Calculated properties

- zirconium mononitride in #225, Y at the Zr position: r2SCAN Bader charge of Y 1.80 e, magnetic moment of Y 0 μB, shortest Y-N distance 2.35 Å